Computed values

With r2SCAN, we obtain for Ca2Rh5AgB2 [P4/mbm] an E_form of -0.5 eV/atom. With r2SCAN, we obtain for YRhNpO6 [P-31c] an effective DOS N_v (T = 300 K) of 3.7e+20 per cm³, a separation of the two highest valence bands in the VBM spin channel of 0.00 eV and an energy distance to the opposite-spin VBM of 0.01 eV. With r2SCAN+rVV10, we obtain for C12H9ClMnN8 [P-1] an avg. Bader charge (Mn) of 1.53 e, an avg. Bader charge (C) of 0.18 e, an avg. Bader charge (N) of -0.53 e, an avg. Bader charge (H) of 0.10 e and an avg. Bader charge (Cl) of -0.25 e. With r2SCAN, we obtain for LiNpSeS [R3m] an effective DOS N_v (T = 300 K) of 6.7e+19 per cm³, a separation of the two highest valence bands in the VBM spin channel of 0.13 eV and an energy distance to the opposite-spin VBM of 1.91 eV. Calculations on Ca2Au6In3 [Cmmm] with r2SCAN yield a calcium electric field gradient (V_zz) of -1.66 ×10²¹ V/m², a Ca quadrupolar asymmetry parameter η_Q of 0.47, a magnitude of e²qQ/h at the Ca site of 1.64 MHz and a highest NQR transition frequency for Ca of 0.343 MHz. Calculations on Ba2MgAu4Si3 [P-4m2] with r2SCAN yield a density of states at the Fermi level with spin-orbit coupling of 0.35 per eV per atom. Calculations on RaGaAlO4 [P321] with r2SCAN yield an avg. Bader charge (Ra) of 1.68 e, an avg. Bader charge (Ga) of 1.92 e, an avg. Bader charge (Al) of 2.56 e and an avg. Bader charge (O) of -1.54 e. With r2SCAN, we obtain for CaAg10In2 [Fmmm] a product of resistivity and electron mean free path along the least favourable axis of 17.0 ×10⁻¹⁶ Ω m².